Computed values

Task: estimate the HSE06 on r2SCAN geometries result for an O atom (bonded to 1 In, 1 Ga and 1 Zn at 1.77 to 2.14 Å) in reduced-density amorphous InGaZnO₄ (ρ = 4.75 g cm⁻³) (defect-free, quenched sample 3) (remark: such values missed their lab check; a learned potential made the glass).
Answer: ¹⁷O QCC (C_Q) 4.29 MHz